Simulation summary

- amorphous Ga-Zn mixed oxide with a molar Ga-to-Zn ratio of 5:1, O atom (neighbours Ga at 1.87 Å (which has 4 O), Ga at 1.96 Å (5 O), Ga at 2.00 Å (4 O), Ga at 2.25 Å (5 O); 2.92 Å from the defect) at an O vacancy (charge +2; the missing O was bonded to 3 Ga; nearest metals Ga at 2.3 Å, Ga at 2.3 Å, Ga at 2.9 Å, Ga at 3.0 Å and Zn at 3.3 Å): LAK ΔSCF on r2SCAN geometries (remark: not checked against measurements; a learned potential made the glass; includes a lasting rearrangement of the glass; without the cell's charged background, about 0.2 eV higher per unit of positive charge) oxygen 1s core-level binding energy minus its mean value in the film without defects 0.77 eV
- amorphous In-Zn mixed oxide with a molar In-to-Zn ratio of 2:1, O atom (neighbours In at 2.12 Å (which has 5 O), In at 2.13 Å (5 O), In at 2.18 Å (5 O)), undefected host, quenched structure no. 5: HSE06 ΔSCF on r2SCAN geometries (remark: not checked against measurements; a learned potential made the glass) oxygen 1s core-level binding energy minus its mean value in the film without defects 0.21 eV
- amorphous In3GaZn2O8 capped with amorphous Al2O3, O atom (bonded to 1 W at 1.77 Å and 1 Zn at 2.22 Å with an angle of 101°; bonded to the added W; 6.4 Å into the amorphous In3GaZn2O8 from the other interface) at W on In's site with added H (charge +4; 7.1 Å into the amorphous In3GaZn2O8 from the interface) in a stack: HSE06 ΔSCF (remark: atoms' shifts narrowly missed their lab check; one small model of the interface; includes a wider rearrangement of the stack) O 1s core-level shift with respect to the mean binding energy in the interior of a-In3GaZn2O8 without the defect 1.48 eV
- clean hexagonal La2O3(0001), surface O atom (bonded to 3 La, and to Mo of the adsorbate; 0.3 Å above the adsorbate-free surface's top heavy atom) beside intact adsorbed MoO2Cl2, areal coverage of 0.83 per square nanometer: HSE06 ΔSCF on r2SCAN+rVV10 geometries (remark: its lab check passed, but had no case like this; the substrate's O line converged slowly; a little less sure, as it converged slowly) O 1s CLS relative to the substrate component 1.87 eV
- (110) silicon with HfO2 over an interlayer of SiO2, O atom (bonded to 4 Hf at 2.10 to 2.38 Å; 2.7 Å from the defect's centre; 4.2 Å into the amorphous HfO2 from the SiO2/HfO2 interface nearest the channel's lower face) at an O vacancy (charge 0; 4.8 Å into the amorphous HfO2 from the SiO2/HfO2 interface nearest the channel's upper face) in a stack: r2SCAN ΔSCF on HSE06 geometries (remark: atoms' shifts narrowly missed their lab check; one small model of the interface; includes this model's interface dipole; not converged with the cell's size) O 1s XPS chemical shift from the mean line inside the amorphous SiO2 on the top face of the channel in the defect-free stack -1.49 eV
- amorphous In-Zn mixed oxide with a molar In-to-Zn ratio of 1:3, O atom (neighbours Zn at 1.87 Å (which has 4 O), Zn at 1.88 Å (4 O), Zn at 1.93 Å (4 O); 2.94 Å from the defect) at an O vacancy (charge 0; the missing O was bonded to 2 In and 1 Zn; nearest metals In at 2.0 Å, In at 2.1 Å, Zn at 2.6 Å, Zn at 2.8 Å and Zn at 3.4 Å): HSE06 ΔSCF on r2SCAN geometries (remark: not checked against measurements; a learned potential made the glass; it may ionize in a larger cell) oxygen 1s core-level binding energy minus its mean value in the film without defects -0.53 eV
- amorphous In-Ga oxide (In:Ga = 3:1), O atom (neighbours In at 2.06 Å (which has 6 O), In at 2.11 Å (6 O), In at 2.20 Å (6 O), In at 2.27 Å (5 O)), defect-free, quenched sample 5: HSE06 ΔSCF on r2SCAN geometries (remark: not checked against measurements; a learned potential made the glass) oxygen 1s core-level binding energy minus its mean value in the film without defects 0.23 eV
- amorphous Ta2O5 with 4.7 OH groups/nm², O atom (bonded to H and C, and to Ta of the surface) of intact adsorbed EtOH, areal coverage of 0.79 per square nanometer: r2SCAN ΔSCF on r2SCAN+rVV10 geometries (remark: not checked against measurements; one small patch, and a learned potential made the glass; the surface is metastable, as it has a lower form) ΔE_B(O 1s) relative to O bonded to H and C in gas-phase EtOH -0.35 eV, initial-state part of the O 1s shift (relative to O bonded to H and C in gaseous EtOH) 1.64 eV, final-state (screening) part of the O 1s shift (relative to O bonded to H and C in gaseous EtOH) -1.99 eV
- amorphous In-Ga mixed oxide with a molar In-to-Ga ratio of 1:5, O atom (neighbours Ga at 1.81 Å (which has 4 O), In at 2.18 Å (6 O), In at 2.32 Å (5 O); 3.13 Å from the defect) at an O vacancy holding one H (charge -1; as H on metal; the missing O was bonded to 1 In and 2 Ga; nearest metals Ga at 1.7 Å, In at 1.9 Å, Ga at 2.1 Å, Ga at 3.1 Å and Ga at 3.6 Å): r2SCAN ΔSCF (remark: not checked against measurements; a learned potential made the glass; metals trap two of the electrons, and in HSE06 such forms are almost never as stable as charge +1; without the cell's charged background, about 0.2 eV higher per unit of positive charge) oxygen 1s core-level binding energy minus its mean value in the film without defects -0.93 eV
- a-SiO2 with CH3 bonded to surface Si at 4.1 groups/nm², O atom (bonded to C and Hf; one of 4 alike) of intact adsorbed Hf(OEt)4, areal coverage of 0.34 per square nanometer: PBEsol ΔSCF on r2SCAN+rVV10 geometries (remark: not checked against measurements; one small patch, and a learned potential made the glass) core-level O 1s binding-energy shift (relative to O bonded to C and Hf in gaseous Hf(OEt)4, a mean over 4 such atoms) -0.91 eV
- amorphous Al2O3 capped with amorphous ZrO2, O atom (bonded to 3 Zr at 2.07 to 2.24 Å; 2.3 Å from the defect's centre; 4.7 Å into the amorphous ZrO2 from the other interface) at an O vacancy (charge +2; 5.5 Å into the amorphous ZrO2 from the interface) in a stack: r2SCAN ΔSCF on HSE06 geometries (remark: atoms' shifts narrowly missed their lab check; one small model of the interface; includes a wider rearrangement of the stack) O 1s core-level shift with respect to the mean binding energy in the interior of a-ZrO2 without the defect 0.43 eV
- amorphous Ga-Zn mixed oxide with a molar Ga-to-Zn ratio of 2:1, O atom (neighbours Ga at 1.86 Å (which has 4 O), Ga at 1.89 Å (4 O), Ga at 1.90 Å (4 O)), undefected host, quenched structure no. 8: LAK ΔSCF on r2SCAN geometries (remark: not checked against measurements; a learned potential made the glass) oxygen 1s core-level binding energy minus its mean value in the film without defects 0.51 eV
- amorphous HfO2 with 6.7 OH per nm², O atom (in C4H10O3P; bonded to P; accepting 2 H bonds from O) of reacted BuPO3H2 (split into C4H10O3P (on Hf) and H (on O)), coverage 0.42 per nm²: r2SCAN ΔSCF on r2SCAN+rVV10 geometries (remark: not checked against measurements; one small patch, and a learned potential made the glass; other products may be lower) core-level O 1s binding-energy shift (relative to O bonded to P in gaseous BuPO3H2) -1.27 eV, initial-state part of the O 1s shift (relative to O bonded to P in gaseous BuPO3H2) 0.12 eV, final-state (screening) part of the O 1s shift (relative to O bonded to P in gaseous BuPO3H2) -1.39 eV
- amorphous In-Zn mixed oxide with a molar In-to-Zn ratio of 1:1, O atom (of a hydroxyl; neighbours In at 2.16 Å (which has 6 O), In at 2.22 Å (5 O); H at 0.978 Å; 0.98 Å from the defect) at interstitial H (charge -1; as a hydroxyl; nearest metals Zn at 2.5 Å, In at 2.6 Å, In at 2.8 Å, Zn at 2.8 Å and In at 3.5 Å): HSE06 ΔSCF on r2SCAN geometries (remark: a learned potential made the glass; it may ionize in a larger cell; metals trap two of the electrons, and in HSE06 such forms are almost never as stable as charge +1; includes a lasting rearrangement of the glass; without the cell's charged background, about 0.2 eV higher per unit of positive charge) oxygen 1s core-level binding energy minus its mean value in the film without defects 1.15 eV
- HfO2/Ge(001), O atom (bonded to 3 Hf at 2.06 to 2.26 Å; 4.0 Å from the defect's centre; 3.0 Å into the amorphous HfO2 from the interface) at a Ge dangling bond (backed by three Ge) with added Cl (charge 0; 0.2 Å into the amorphous HfO2 from the interface) in a stack: HSE06 ΔSCF (remark: atoms' shifts narrowly missed their lab check; one small model of the interface; includes a wider rearrangement of the stack) E_B(O 1s, with defect) − E_B(O 1s, same atom without defect) -0.29 eV
- amorphous In-Ga-Zn oxide (In:Ga:Zn = 3:2:1), O atom (neighbours Ga at 1.80 Å (which has 4 O), Ga at 1.89 Å (3 O), Zn at 1.94 Å (4 O); 3.0 Å from the defect) at an O vacancy (charge 0; the missing O was bonded to 1 In, 1 Ga and 1 Zn; nearest metals Zn at 1.5 Å, Ga at 1.7 Å, In at 2.5 Å, In at 3.1 Å and Ga at 3.4 Å): HSE06 ΔSCF on r2SCAN geometries (remark: not checked against measurements; a learned potential made the glass) oxygen 1s core-level binding energy minus its mean value in the film without defects 0.15 eV
- amorphous phase of In-Ga-Zn-O with 1:1:4 cation stoichiometry, O atom (neighbours Zn at 1.97 Å (which has 4 O), Zn at 2.00 Å (4 O), Zn at 2.05 Å (4 O), Zn at 2.16 Å (3 O); 2.59 Å from the defect) at an O vacancy with one H 2.1 Å away (charge -1; as H on metal; the missing O was bonded to 1 Ga and 2 Zn; the metals nearest to the vacant site are Ga at 1.5 Å, Zn at 1.6 Å, Zn at 1.9 Å, Ga at 3.3 Å and Zn at 3.4 Å): r2SCAN ΔSCF (remark: not checked against measurements; a learned potential made the glass; it may ionize in a larger cell; metals trap two of the electrons, and in HSE06 such forms are almost never as stable as charge +1; without the cell's charged background, about 0.2 eV higher per unit of positive charge) oxygen 1s core-level binding energy minus its mean value in the film without defects -0.53 eV
- amorphous SiO2 capped with amorphous HfO2, O atom (bonded to 3 Hf at 2.06 to 2.22 Å; 2.2 Å from the defect's centre; 2.2 Å into the amorphous HfO2 from the interface) at an O vacancy with added H (charge +1; 1.2 Å into the amorphous HfO2 from the interface) in a stack: PBEsol ΔSCF on HSE06 geometries (remark: atoms' shifts narrowly missed their lab check; one small model of the interface) O 1s core-level shift with respect to the mean binding energy in the interior of a-HfO2 without the defect 0.42 eV, oxygen 1s chemical shift excluding final-state screening, referred to the average photoemission line inside the amorphous HfO2 film without the defect 0.50 eV, O 1s binding energy shift arising from final-state effects, relative to the average line inside the amorphous HfO2 in the absence of the defect -0.08 eV
- SiO2/Si(110), O atom (bonded to 2 Si at 1.62 Å with an angle of 127°; 2.2 Å from the defect's centre; 5.3 Å into the amorphous SiO2 from the interface) at a Si dangling bond (backed by three O) with added Cl (charge 0; 4.6 Å into the amorphous SiO2 from the interface) in a stack: HSE06 ΔSCF (remark: atoms' shifts narrowly missed their lab check; one small model of the interface) E_B(O 1s, with defect) − E_B(O 1s, same atom without defect) 0.20 eV
- orthorhombic HfO2(100) on amorphous Al2O3, O atom (bonded to 4 Al at 1.78 to 2.03 Å; 1.5 Å into the amorphous Al2O3 from the interface) in a stack: r2SCAN ΔSCF on HSE06 geometries (remark: atoms' shifts narrowly missed their lab check; one small model of the interface) ΔE_B(O 1s) referenced to the average line position inside the a-Al2O3 layer -0.31 eV
- HfO2/SiO2 on Si0.75Ge0.25(001) strained to Si, O atom (bonded to 2 Si at 1.62 to 1.63 Å with an angle of 149°; 2.7 Å from the defect's centre; at the Si0.75Ge0.25/SiO2 interface at the channel's lower face) at a Si dangling bond (backed by two Ge and one O) with added CH3 (charge 0; 1.1 Å into the amorphous SiO2 from the Si0.75Ge0.25/SiO2 interface at the channel's lower face) in a stack: PBEsol ΔSCF on HSE06 geometries (remark: atoms' shifts narrowly missed their lab check; one small model of the interface; the alloy is an ordered stand-in) E_B(O 1s, with defect) − E_B(O 1s, same atom without defect) -0.10 eV, ΔE_B^initial(O 1s) vs. the same atom without the defect -0.11 eV, core-hole screening contribution to the O 1s shift with respect to the same atom in the absence of the defect 0.01 eV
- m-HfO2(010) between Pt(111) electrodes, O atom (bonded to 4 Hf at 2.14 to 2.25 Å; 3.6 Å from the defect's centre; 4.2 Å into the monoclinic HfO2(010) from the electrode's outer plane) at F on O's site (2.4 Å into the monoclinic HfO2(010) from the electrode's outer plane) in a stack: r2SCAN ΔSCF (remark: atoms' shifts narrowly missed their lab check; one small model of the interface) E_B(O 1s, with defect) − E_B(O 1s, same atom without defect) 0.18 eV
- amorphous Ga-Zn oxide (Ga:Zn = 1:5), O atom (neighbours Ga at 1.80 Å (which has 3 O), Zn at 2.06 Å (4 O), Zn at 2.11 Å (4 O), Zn at 2.16 Å (4 O); 2.41 Å from the defect) at an O vacancy (charge +2; the missing O was bonded to 2 Ga and 1 Zn; nearest metals Ga at 1.9 Å, Zn at 2.2 Å, Zn at 3.3 Å, Zn at 3.5 Å and Zn at 3.5 Å): LAK ΔSCF on r2SCAN geometries (remark: not checked against measurements; a learned potential made the glass; includes a lasting rearrangement of the glass; without the cell's charged background, about 0.2 eV higher per unit of positive charge) oxygen 1s core-level binding energy minus its mean value in the film without defects 0.59 eV
- SiO2/GaN (polar faces), O atom (bonded to 1 Si at 1.59 Å and 1 Ga at 1.80 Å with an angle of 126°; 4.1 Å from the defect's centre; 0.9 Å into the amorphous SiO2 from the interface at the Ga face (0001) of GaN) at an N vacancy with added O (charge 0; spin moment 1 μB; 1.4 Å into the GaN from the interface at the Ga face (0001) of GaN) in a stack: HSE06 ΔSCF (remark: atoms' shifts narrowly missed their lab check; one small model of the interface; the mean of any spin-split line) E_B(O 1s, with defect) − E_B(O 1s, same atom without defect) -0.91 eV
- amorphous SiO2 on amorphous InGaZnO4, O atom (bonded to 2 Ga at 1.85 to 1.86 Å and 1 In at 2.20 Å; 2.5 Å from the defect's centre; 2.4 Å into the amorphous InGaZnO4 from the interface) at an O vacancy with 2 N in place of 2 O beside it (charge +2; 1.1 Å into the amorphous InGaZnO4 from the interface) in a stack: PBEsol ΔSCF on HSE06 geometries (remark: atoms' shifts narrowly missed their lab check; one small model of the interface; includes a wider rearrangement of the stack; an unsure alignment) E_B(O 1s, with defect) − E_B(O 1s, same atom without defect) 0.63 eV, ΔE_B^initial(O 1s) vs. the same atom without the defect 0.56 eV, core-hole screening contribution to the O 1s shift with respect to the same atom in the absence of the defect 0.07 eV
- MgO (Fm-3m, No. 225), B substituting for Mg neighboring Ti substituting for Mg (B_Mg–Ti_Mg), charge +3, atom: O with 1 Ti at 1.92 Å and 4 Mg at 2.07 to 2.20 Å, 1.9 Å from the defect: PBEsol ΔSCF on r2SCAN geometries (remark: such values missed their lab check) ΔBE(O 1s) vs. defect-free bulk 1.25 eV
- half-monolayer (2×1) phase of O in triply coordinated sites on W(110), O atom (in ClMoO2; bonded to Mo, and to 3 W of the surface) of reacted MoO2Cl2 (split into ClMoO2 (on W) and Cl (on W)), areal coverage of 0.88 per square nanometer: RPBE ΔSCF on r2SCAN+rVV10 geometries (remark: not checked against measurements; other products may be lower) O 1s binding energy shift relative to O bonded to Mo in gas-phase MoO2Cl2 (work function of the adsorbate-free surface added) -2.57 eV
- antiferrodistortive SrTiO3, La substituting for Sr neighboring a Ti vacancy (La_Sr–V_Ti), charge -3, atom: O with 1 Ti at 1.80 Å, 1 La at 2.51 Å and 3 Sr at 2.52 to 2.84 Å, 2.1 Å from the defect: HSE06 ΔSCF on r2SCAN geometries (remark: such values missed their lab check) O 1s XPS chemical shift vs. the equivalent site in the defect-free crystal -0.50 eV, O 1s core-level shift with respect to the site-averaged pristine bulk value -0.50 eV
- amorphous phase of In-Ga-Zn-O with 4:1:1 cation stoichiometry, O atom (neighbours In at 2.07 Å (which has 5 O), In at 2.14 Å (4 O), In at 2.20 Å (6 O); 2.36 Å from the defect) at an O vacancy (charge +2; the missing O was bonded to 4 In; nearest metals In at 2.2 Å, In at 2.5 Å, In at 2.5 Å, In at 2.6 Å and In at 3.1 Å): r2SCAN ΔSCF (remark: not checked against measurements; a learned potential made the glass; without the cell's charged background, about 0.2 eV higher per unit of positive charge) oxygen 1s core-level binding energy minus its mean value in the film without defects 0.50 eV
- amorphous HfO2 on monolayer WSe2, O atom (bonded to 4 Hf at 2.12 to 2.26 Å; 2.4 Å from the defect's centre; 6.5 Å into the amorphous HfO2 from the interface) at an O vacancy (charge 0; 4.2 Å into the amorphous HfO2 from the interface) in a stack: r2SCAN ΔSCF on HSE06+D3(BJ) geometries (remark: atoms' shifts narrowly missed their lab check; one small model of the interface) O 1s core-level shift with respect to the mean binding energy in the interior of a-HfO2 without the defect 0.20 eV
- amorphous phase of In-Ga-Zn-O with 1:1:2 cation stoichiometry, O atom (of a hydroxyl; neighbours Zn at 2.08 Å (which has 4 O), Zn at 2.11 Å (4 O), In at 2.13 Å (5 O); H at 0.988 Å; 0.99 Å from the defect) at interstitial H (charge +1; as a hydroxyl; nearest metals Zn at 2.4 Å, Zn at 2.6 Å, Ga at 2.6 Å, In at 2.8 Å and Ga at 2.8 Å): LAK ΔSCF on r2SCAN geometries (remark: a learned potential made the glass; without the cell's charged background, about 0.2 eV higher per unit of positive charge) oxygen 1s core-level binding energy minus its mean value in the film without defects 1.74 eV
- amorphous In2O3, O atom (neighbours In at 2.07 Å (which has 5 O), In at 2.15 Å (5 O), In at 2.21 Å (6 O), In at 2.30 Å (6 O)), defect-free, quenched sample 5: r2SCAN ΔSCF (remark: not checked against measurements; a learned potential made the glass) oxygen 1s core-level binding energy minus its mean value in the film without defects 0.24 eV